Q: What does r²SCAN-D4//ωB97X-D3(BJ) give for the gas-phase formation of BBrF<sub>2</sub> and HBr from BBr<sub>2</sub>F and HF by protonolysis?
A: The reaction enthalpy at 298 K is -78.1 kJ/mol.

Q: What does ωB97M-V//ωB97X-D3(BJ) give for the gas-phase protolysis Ta(CH3O)2F3 + CH3OH → Ta(CH3O)3F2 + HF (remark: this method missed its lab check on transition metals' reaction enthalpies)?
A: The reaction enthalpy at 298 K is 28.2 kJ/mol, the Gibbs energy of reaction at 100 °C and 1 bar is 36.6 kJ/mol, the Gibbs energy of reaction at 200 °C and 1 bar is 39.3 kJ/mol, the Gibbs energy of reaction at 300 °C and 1 bar is 42.1 kJ/mol and the Gibbs energy of reaction at 400 °C and 1 bar is 44.8 kJ/mol.

Task: estimate the CCSD(T)//ωB97X-D3(BJ) result for the gas-phase formation of W(CH<sub>3</sub>)<sub>3</sub>(OH)<sub>3</sub> and CH<sub>4</sub> from W(CH<sub>3</sub>)<sub>4</sub>(OH)<sub>2</sub> and H<sub>2</sub>O by protonolysis (remark: the same calculation in ωB97M-V missed its lab check on transition metals' reaction enthalpies).
Answer: reaction enthalpy at 298 K -117.1 kJ/mol

Q: What does PBE0-D3(BJ)//ωB97X-D3(BJ) give for the gas-phase silylation GaF3 + SiHCl3 → Ga(SiCl3)F2 + HF (remark: not checked against measurements)?
A: The reaction enthalpy at 298 K is 35.3 kJ/mol.